Relaxed structures from a DFT study of the etch step Br2(g) → Br (on 1 Hf and 1 O) + Br (on 1 Hf) (Br2 breaking its Br-Br bond) on bare amorphous HfO2

They can include metastable forms and reference structures, such as a clean host or a free molecule. Learned potentials proposed many of the starting structures, and made any amorphous part.

A slab (Br2H6Hf28O59), relaxed in r2SCAN+rVV10 with the first 49 atoms held:
95
Lattice="11.0452 0 0 -0.3012 10.8186 0 0 0 27.5" pbc="T T F"
H 3.936 6.808 6
O 4.147 7.473 6.655
H 0.503 1.544 7.021
H 2.618 3.776 7.005
O 1.034 0.885 7.479
O 1.971 3.436 7.627
H 6.892 8.544 7.691
O 1.544 9.102 7.869
O 9.528 8.735 8.066
Hf 3.057 7.979 8.209
H 4.377 10.627 8.22
O 2.018 6.307 8.3
O 4.565 9.685 8.312
O 6.901 8.257 8.61
Hf -0.088 9.996 8.559
O 10.165 4.413 8.75
Hf 2.333 1.742 8.914
O 4.261 1.958 8.916
Hf 1.026 4.792 8.981
H 6.879 6.044 8.958
O 9.872 0.572 9.287
O 6.962 5.309 9.578
O 7.571 2.533 9.751
Hf 8.725 8.243 9.782
O 1.72 0.124 9.932
Hf 5.617 9.168 10.042
O 1.548 3.061 10.13
Hf 8.717 4.309 10.109
O 3.958 7.954 10.117
Hf 5.618 2.347 10.356
O 9.403 6.454 10.389
O 10.53 9.066 10.431
O 5.564 0.263 10.567
Hf 8.797 1.012 10.78
O 7.66 9.826 10.836
O 0.983 5.385 10.872
O 5.046 4.194 10.951
O 6.887 7.56 10.973
O 9.74 2.813 11.215
Hf 6.206 5.764 11.69
O 1.466 8.172 11.661
Hf 0.733 10.249 11.7
Hf -0.152 6.857 11.828
Hf 0.517 3.438 11.92
O 7.726 4.499 11.956
O 4.279 2.079 12.061
O 6.846 1.814 12.203
Hf 3.387 7.977 12.179
O 5.192 9.052 12.168
O 9.93 0.182 12.292
O 4.166 6.137 12.303
O 0.979 1.484 12.365
O 10.325 5.05 12.619
O 2.806 10.198 12.561
Hf 5.136 0.292 12.652
Hf 7.394 8.722 12.747
Hf 4.014 3.969 12.762
O 9.424 8.08 12.846
O 2.04 4.049 13.14
O 6.777 6.896 13.412
Hf 7.477 3.14 13.616
O 5.779 4.444 13.623
O 6.682 10.445 13.58
O 0.464 9.923 13.718
O 0.498 6.836 13.949
Hf 10.742 1.044 14.021
O -0.058 3.122 14.197
O 3.075 8.123 14.246
O 8.74 1.657 14.404
O 4.476 0.169 14.569
O 3.848 2.819 14.584
Hf 10.414 5.151 14.611
O 8.418 4.722 14.681
Hf 10.284 8.552 14.806
Hf 2.273 10.084 14.757
O 7.939 8.664 14.948
Hf 1.948 3.258 15.013
O 1.554 1.229 15.088
O 3.435 5.26 15.054
O 6.331 2.617 15.226
Hf 7.602 6.545 15.195
Hf 7.674 10.761 15.272
O 9.704 10.448 15.432
Hf 2.115 6.786 15.455
Hf 5.071 4.316 15.749
O 9.602 6.783 15.671
O 0.989 4.933 15.819
O 1.05 8.632 15.806
Hf 5.014 1.314 16.165
O 6.28 5.786 16.345
O 6.647 0.294 16.639
O 3.104 10.729 16.684
O 4.465 2.996 17.094
Br 3.109 7.029 17.777
Br 2.383 0.1 18.188
